(110)-oriented B2 ZnAu surface; r²SCAN; surface energy 0.90 J/m2
(0001)-oriented hexagonal Pt-Bi compound Pt₂Bi₃ surface (space group No. 194); r²SCAN; surface energy 0.45 J/m2
orthorhombic Hf₃MnN (hafnium manganese nitride) (space group No. 63), (110) facet; r²SCAN; surface energy 2.11 J/m2
CuGaCr4Se8 (space group F-43m), (210) surface; r²SCAN; surface energy 0.71 J/m2